Computed values

La2ScZn intermetallic (Imm2, no. 44) by r2SCAN => size of the Zn NMR quadrupolar coupling CQ 3.00 MHz, position of the highest-frequency peak in the zinc NQR spectrum 0.896 MHz
francium uranium sulfide (Fr2US3) (C2/m, no. 12) by r2SCAN+rVV10 shifted to the HSE06 gap => calculated offset of the absorption onset above the band gap 0.17 eV, optical absorption edge at 10 μm⁻¹ (direct transitions only) 3.91 eV, coefficient of direct absorption for 589 nm light 0.00 per μm, ideal solar conversion efficiency of a 0.5 micron thick PV cell without phonon-assisted absorption 9.9 %
NiPt intermetallic (I4/mmm, no. 139) by r2SCAN => density of states at the Fermi level with spin-orbit coupling 0.87 per eV per atom, E_coh with spin-orbit coupling 4.93 eV per atom
YIrAl4 intermetallic (Pmma, no. 51) by r2SCAN => n(Y 4d) per atom summed over filled states 2.2, occupied Y 4d band centre relative to EF -2.92 eV, n(Ir 5d) per atom summed over filled states 8.2, occupied Ir 5d band centre relative to EF -4.18 eV, n(Al 3p) per atom summed over filled states 2.2, occupied Al 3p band centre relative to EF -4.13 eV
palladium indium fluoride (PdInF6) (P-1, no. 2) by r2SCAN shifted to the HSE06 gap => n (λ = 589 nm, E at 58° to b) 1.69, RI at 589 nm (vibration direction 33° from a) 1.75, principal index of refraction at λ = 589 nm with vibration direction 43° from c 1.79
BaSrCa2Cu (P4/mmm) by r2SCAN => first-neighbor distance r(Ca–Cu) 2.95 Å, first-neighbor distance r(Sr–Cu) 3.06 Å, first-neighbor distance r(Ba–Sr) 4.18 Å
VNiRuRh intermetallic (Pmmm, no. 47) by r2SCAN => ⟨q_Bader⟩(V) 1.22 e, ⟨q_Bader⟩(Ni) -0.17 e, ⟨q_Bader⟩(Ru) -0.42 e, ⟨q_Bader⟩(Rh) -0.63 e
vanadium platinum carbide (V2PtC) (P63/mmc, no. 194) by r2SCAN => bandwidth of hyperbolic dispersion 0.00 eV, mean interband ε″ (800–2500 nm) 41